monoclinic Rb2LiRuBr6 (#12) / r2SCAN+rVV10 / formation energy -1.3 eV atom⁻¹
cubic Fr2TlInF6 (#225) / DFT-r2SCAN / formation energy -2.7 eV atom⁻¹
Ba8Sn2Sb (C2/m) / DFT-r2SCAN / formation energy -0.7 eV atom⁻¹
trigonal Sc3Au2Zn (#164) / DFT-r2SCAN / formation energy -0.7 eV atom⁻¹
Bi2PdAuO6 (P21/c) / DFT-r2SCAN / formation energy -0.8 eV atom⁻¹
hexagonal Sc3O (#193) / DFT-r2SCAN / formation energy -1.6 eV atom⁻¹
V7Cr (I4/mmm) / DFT-r2SCAN / formation energy 0.0 eV atom⁻¹
tetragonal CoIn2Se4 (#121) / r2SCAN+rVV10 / formation energy -0.6 eV atom⁻¹
hexagonal Hf5FeSb3 (#189) / DFT-r2SCAN / formation energy -0.5 eV atom⁻¹
tetragonal Ce4Si2O7S3 (#141) / DFT-r2SCAN / formation energy -3.2 eV atom⁻¹
trigonal MgZrPd2Ga2 (#164) / DFT-r2SCAN / formation energy -0.7 eV atom⁻¹
monoclinic Au4InAl (#11) / DFT-r2SCAN / formation energy -0.2 eV atom⁻¹
tetragonal Ba3Pa2As2O5 (#139) / DFT-r2SCAN / formation energy -2.9 eV atom⁻¹
C31H32BrN3O3 (P1) / r2SCAN+rVV10 / formation energy -0.1 eV atom⁻¹
tetragonal Hf5Fe3 (#123) / DFT-r2SCAN / formation energy -0.1 eV atom⁻¹
tetragonal Y2FeAu (#123) / DFT-r2SCAN / formation energy -0.3 eV atom⁻¹